Calculated properties

rev-vdW-DF2 gives an ordered monolayer of the alkyne C8H6 (R-C≡CH → RCC* + ½ H2, R = phenyl) on bare Ni(111) (3.21 molecules per nm², 1 per cell) (remark: this kind of calculation missed its lab check; such tilts were far too large) an off-normal tilt of the molecular chains of 41 °.

PBEsol on rescaled r2SCAN geometries gives an added carbon atom in amorphous W36Si14N50 (single periodic cell, highest barrier point of the easiest cell-spanning diffusion path, surrounded by N at 1.96 Å and three W at 1.97, 2.09, 2.13 Å, static energies without ZPE) (remark: not checked against measurements; a cell of the glass isn't fully settled; the settled glass's own saddles weren't calculated, which makes the barrier unsure; for H in metallic glasses such barriers are mostly above the measured ones; a learned potential made the glass) a permeation activation energy per atom relative to diamond of 3.32 eV.

PW6B95-D3(BJ)//ωB97X-D3(BJ) gives the gas-phase reaction Mo(N(CH3)2)4 + Si(NH2)4 → Mo(NHSi(NH2)3)(N(CH3)2)3 + HN(CH3)2 (second reactant: a molecular model of an amino group; surface modeled: silicon nitride) (remark: not checked against measurements; another of the model's groups binds in the highest saddle, which may lie too low) an activation enthalpy at 298 K relative to the separated reactants on the singlet surface of 24.9 kJ mol⁻¹.

DD-PBE0 on HSE06 geometries predicts that a F atom occupying an O lattice site next to a La vacancy defect in A-type La2O3 (charge -3, spin 1/2, on the O site with 4 La at a mean 2.39 Å, about Cs symmetry, nucleus: F with 3 La at 2.48 to 2.49 Å, part of the defect, 2.48 Å from the atom with the most spin) has a ¹⁹F isotropic hyperfine interaction A_iso of 21.2 MHz, a ¹⁹F axial hyperfine parameter (A∥ − a_iso)/2 of 26.9 MHz and a spin-up minus spin-down electron count in the atom's Voronoi cell of 0.065 electrons.

PBEsol on HSE06 geometries gives a Be atom occupying a Ga lattice site next to a F atom occupying an O lattice site in monoclinic Ga2O3 (charge +1, spin 1/2, on the Ga site with 4 O at a mean 1.84 Å and the O site with 3 Ga at a mean 1.91 Å, about C1 symmetry, nucleus: Ga with 4 O at 1.82 to 1.87 Å, 3.38 Å from the atom with the most spin) (remark: the isotropic part lacks core polarization) a ⁶⁹Ga isotropic hyperfine coupling of -27.5 MHz and a ⁶⁹Ga anisotropic hyperfine parameter b (A∥ = a + 2b) of 0.74 MHz.

B3LYP-D4/C-PCM gives the first intermediate in the aqueous cleavage of the Si-Sb bond of Si(OH)3-SbH2 (a cluster model of antimony-doped silicon) by HF (3 further explicit waters, etchant at 1 mol/L, associative path; at this point: adduct) a Si–Sb distance to the leaving group of 2.617 Å, a new Si–F bond length of 1.753 Å and a ∠(new ligand–central atom–leaving group) of 87 °.

rev-vdW-DF2 gives CO loss from adsorbed Rh(hfac)(CO)2, Rh(hfac)(CO)2* → Rh(hfac)(CO)* + CO*, on Rh(111) at an Al precoverage of 11.4 nm⁻² (1.57 nm² cell, hfac: hexafluoroacetylacetonate) (remark: the layer has a lower arrangement that the search missed; the surface itself rearranges; the search may have missed a lower arrangement of the layer) a Rh-C bond length in the transition state (breaking bond) of 2.64 Å, an imaginary frequency of the transition state (magnitude, rigid slab) of 109 cm^-1, a net atomic Bader charges summed over the adsorbate in the transition state of -4.09 e and an E_ZPE(TS) − E_ZPE(IS) of -0.03 eV.

PBEsol predicts that the band of the bend of CH bonded to two C, Ir and Ru (mixed with the C-C stretch of CH bonded to two C and Ru; wag of CH2 bonded to C and Ir; the highest in wavenumber of 3 such; one mode per cell) at the reacting site after the step Ru(EtCp)2 → C14H17Ru* + H* (Ru(EtCp)2 dissociates at a C-H bond of an ethyl's CH3) on Ir(111) (clean) (simulation cell of 1.0 nm²) (remark: such values missed their lab check in r2SCAN+rVV10; the product may have lower forms) has a harm. freq. of 1121 cm^-1.

r2SCAN+rVV10//rev-vdW-DF2 gives the reaction Ni(dmap)2* → Ni(CH3N(CH3)CH2C(CH3)O)(dmap)* + H* on Ni/Si-terminated NiSi(111) precovered with 2.6 H per nm² (1.54 nm² cell, dmap: 1-dimethylamino-2-propoxide) (remark: the same calculation in rev-vdW-DF2 missed its lab check on clean surfaces' barriers; the layer rearranges into a higher form than its reference, and a lower one may exist; the clean surface was searched harder than the layer) a TS energy shift, covered minus clean surface, gas-referenced of 0.70 eV.

HSE06 (relaxed in HSE06) + transition-state theory with r2SCAN prefactors gives one F atom replacing one O atom in amorphous In-Ga-Zn oxide (In:Ga:Zn atomic ratio 5:1:3) (site mean) (remark: a learned potential made the glass; not checked against measurements; a lower hop is often missed; one hop doesn't show how mobile it is) a log₁₀ of the minimum-barrier F site-to-site hop rate (per s), charge +1, at 100 °C of -6.5, a log₁₀ of the minimum-barrier F site-to-site hop rate (per s), charge +1, at 250 °C of -0.9 and a log₁₀ of the minimum-barrier F site-to-site hop rate (per s), charge +1, at 400 °C of 2.3.

r2SCAN gives Pt on C's site in V2AlC [P63/mmc] a μ(Pt) of 0 μ_B, a trace of the relaxation volume tensor of 22.2 Å^3, a shortest platinum-vanadium distance of 2.25 Å and a shortest platinum-aluminum distance of 2.68 Å.

r2SCAN predicts that H at an interstitial site next to interstitial O in monoclinic HfO2 (N↑ − N↓ equivalent to 1 μB at q = +2 and 0 μB at q = +1, higher-lying local minimum at q = +1) (remark: the pair isn't bound at some charges; one charge is only metastable; this method missed its lab check) has a charge-state transition level (+2/+1) referenced to the VBM of 0.23 eV and a charge-state transition level (+2/+1) under the CBM of 4.35 eV.

HSE06 on r2SCAN geometries gives an In atom (bonded to 6 O; 3.99 Å from the defect) at an O vacancy (charge +2; the missing O was bonded to 3 Ga; nearest metals Ga at 1.7 Å, Ga at 2.1 Å, Ga at 2.2 Å, Ga at 2.5 Å and Ga at 3.3 Å) in a-In-Ga-O (cation ratio In:Ga = 1:5) (remark: such values missed their lab check, which had only other elements; a learned potential made the glass) a C_Q (e²qQ/h) of ¹¹⁵In of -247 MHz.

r2SCAN ΔSCF on r2SCAN+rVV10 geometries predicts that a surface O atom (bonded to H and Zn, and to In of the adsorbate; donating an H bond to O; level with the adsorbate-free surface's top heavy atom) beside the adsorbed product of the step O-H* + InMe3 → O-InMe2* + CH4 on hydroxylated wurtzite ZnO(10-10), with 3.0 terminal OH, 3.0 bridging OH and 3.0 H2O per nm² (coverage 0.75 per nm²) (remark: its lab check passed, but had no case like this; the product may have lower forms) has a BE(O 1s) relative to E_vac of the surface prior to adsorption (single-line experimental calibration) of 535.66 eV, a ΔBE(O 1s) vs. the substrate peak of 0.70 eV, an O 1s XPS shift due to initial-state effects, measured from the substrate's own peak of -0.25 eV and a ΔBE_final(O 1s) vs. substrate peak of 0.95 eV.

HSE06 gives In substituting for Si near the a-SiO2/a-InGaZnO4 interface (a-SiO2 side, 2.1 Å from interface 1, site with 4 O nearest neighbors) (remark: one site in one model) a net spin moment of the cell at charge -1 of 0.00 μ_B, a d(In–O), shortest bond of the In atom, q = -1 of 1.968 Å and an IAO charge of the In atom, charge state -1 of 1.28 e.

HSE06 on r2SCAN geometries gives an In atom (bonded to 5 O; 3.76 Å from the defect) at interstitial H (charge -1; as H on metal; nearest metals In at 1.8 Å, In at 2.0 Å, In at 3.1 Å, In at 3.2 Å and In at 3.2 Å) in amorphous In2O3 (remark: such values missed their lab check, which had only other elements; a learned potential made the glass; usually not the lowest form at this charge; the sign means little, as η is near 1) a C_Q (e²qQ/h) of ¹¹⁵In of -281 MHz.

HSE06 + one-dimensional multiphonon theory predicts that a Fe atom occupying an Y lattice site in cubic Y2O3 (yttrium site having 6 oxygen neighbours, mean distance 2.28 Å, excess of spin-up over spin-down worth 5 μB at charge 0 and 4 μB at charge -1) (remark: such values missed their lab check badly, and real capture can be far faster) has a direct non-radiative multiphonon capture cross-section for electrons at 300 K, defect initially in charge state 0 of 3.8e-18 cm², a direct non-radiative multiphonon capture cross-section for electrons at 150 K, defect initially in charge state 0 of 2.2e-18 cm², a direct non-radiative multiphonon capture cross-section for electrons at 450 K, defect initially in charge state 0 of 8.8e-18 cm², an electron trapping coefficient at 300 K via direct multiphonon emission, trap charge state 0 prior to capture of 6.2e-11 cm³/s and an apparent activation energy for thermally activated electron capture, from σn(T) near 300 K, capture at charge 0 of 0.04 eV.

PBEsol gives the band of the Si-O stretch of OH bonded to Si (mixed with the motion of the slab's own bonds; 2 modes per cell) at the reacting site before the step O-HfI3* + NH3 → O-HfI2(NH2)* + HI (earlier: HfI4 binds at O-H and loses I as HI) on SiO2(101) (α-cristobalite, 4.9 single silanols/nm²) (simulation cell of 1.6 nm²) (remark: not checked against measurements; rough, from few k-points) an in-plane IR intensity per cell (x + y) of 210 km/mol.

binary-encounter-Bethe (BEB) theory on G0W0 levels//ωB97X-D3(BJ) predicts that gaseous InCl2(StBu) (name: (tert-butanethiolato)dichloroindium) (remark: not checked against measurements) has a Maxwellian EII rate coefficient at kT_e = 2 eV of 5.9e-16 m³/s, a Maxwellian EII rate coefficient at kT_e = 3 eV of 5.2e-15 m³/s, a Maxwellian EII rate coefficient at kT_e = 5 eV of 3.5e-14 m³/s and a Maxwellian EII rate coefficient at kT_e = 10 eV of 1.8e-13 m³/s.

HSE06 on r2SCAN+rVV10 geometries gives HfO2 (polar orthorhombic Pca2₁) doped with Gd on 12.5% of the cation sublattice and charge-balanced by vacancies on 3.12% of O sites (biaxially strained (+2%) (001) film, single Hf28Gd4O62 SQS, coherent polarization reversal by exchange of the polar and nonpolar spacer layers) (remark: 4f levels left out) a calculated energy gap (at the transition state) of 5.53 eV.

r2SCAN predicts that a Ga atom (with a share of the trapped electrons; neighbours O at 1.88, 1.97 and 2.03 Å; nearest metal Zn at 2.71 Å; 1.57 Å from the defect) at an O vacancy (charge 0; the missing O was bonded to 1 In, 1 Ga and 1 Zn; nearest metals Ga at 1.6 Å, Zn at 1.8 Å, In at 2.5 Å, Zn at 3.2 Å and Ga at 3.3 Å) in amorphous multicomponent oxide with In, Ga and Zn cations in a mole ratio of 1:2:1 (remark: such values missed their lab check; a learned potential made the glass) has a C_Q (e²qQ/h) of ⁷¹Ga of -26.1 MHz and an asymmetry parameter of the nuclear quadrupole interaction of 0.58.

RPBE//rev-vdW-DF2 gives the reaction Si3H8* → SiH3SiH2* + SiH3* on Ru/Si-terminated CsCl-type RuSi(110) precovered with 7.2 Cl per nm² (A = 0.97 nm²) (remark: not checked against measurements; the surface itself rearranges; the layer rearranges into a higher form than its reference, and a lower one may exist; it may split as it lands; an adsorbate has partly split) a ΔE of reaction with adsorbates at infinite separation of 0.42 eV.

LAK on r2SCAN geometries gives an In atom (bonded to 5 O; to 6 O without the defect; 2.12 Å from the defect) at an O vacancy (charge +2; the missing O was bonded to 4 In; nearest metals In at 2.1 Å, In at 2.2 Å, In at 2.2 Å, In at 2.2 Å and Ga at 3.4 Å) in a-In-Ga-O (cation ratio In:Ga = 1:1) (remark: such values missed their lab check, which had only other elements; a learned potential made the glass) a C_Q (e²qQ/h) of ¹¹⁵In of -251 MHz.

LAK on r2SCAN geometries predicts that an O atom (bonded to 2 In and 1 Zn; 3.73 Å from the defect) at an O vacancy (charge 0; the missing O was bonded to 1 In and 2 Ga; nearest metals In at 1.4 Å, Ga at 1.8 Å, Ga at 2.3 Å, In at 3.5 Å and In at 3.5 Å) in amorphous multicomponent oxide with In, Ga and Zn cations in a mole ratio of 3:1:1 (remark: such values missed their lab check; a learned potential made the glass; it may ionize in a larger cell) has a ¹⁷O quadrupolar coupling constant C_Q of 4.90 MHz.